DFT results

Q: What does DFT-PBEsol give for indium-site cadmium in Zn₃InGaO₆ (R3m) (1 of 4 replaced)?
A: The substitution energy is 2.83 eV.

Task: estimate the rVV10 result for a sheet of Sn3S4Se2 (C2/m) (2 layers).
Answer: calculated VBM–CBM gap 0.80 eV

Q: What does DFT-PBE give for CoNi₂Si₆ (Immm)?
A: The mean atomic volume is 13.1 A^3/atom.

Q: What does DFT-PBE give for the IrPd₂NiGe₂(100) surface (P4/nmm) (3.7-Å-thick slab) (remark: doubtful: it includes the strain energy of another functional's geometry)?
A: The surface energy is 1.36 J/m2.

Task: estimate the MACE-MPA-0 (machine-learned potential) result for the TiCoSi₄(010) surface (Amm2) (3.5-Å-thick slab).
Answer: surface energy 1.27 J/m2

Q: What does DFT-PBE give for aluminum-site lead (4-fold site) in Al₂NP (R3m) (1 of 14 replaced)?
A: The unit-cell parameter a is 3.503 Å, the unit cell dimension c is 17.76 Å, the average distance from the impurity site to its closest neighbour is 2.322 Å and the change in cell volume per atom is 2.901 %.

Task: estimate the DFT (LDA) result for the (110) surface of alpha-SnS (Pnma) (3.8 Å film).
Answer: electron affinity (EA) 4.55 eV
In experiments on SnS (Pnma), the electron affinity is 3.65 eV (single crystal, 300 K, XPS and IPES).

Q: What does DFT (LDA) give for In2Al2As2SbP (Pm)?
A: The enthalpy of formation is -0.27 eV/atom.